Simulation summary

| Compound | Case | Functional | Remark | net GPC (Ir, 300 °C) [atoms/nm²] |
|---|---|---|---|---|
| IrH(PF3)4/HCHO thermal ALD process for Ir on Ir(111) | doses: 10 Pa for 2 s then 100 Pa for 10 s, with 5 s purges | a mean-field microkinetic model on r2SCAN+rVV10//rev-vdW-DF2 (worse than guessing on published processes) | this model missed its lab check; unlimited, CVD-like growth from an endless supply of gas | 0.60 |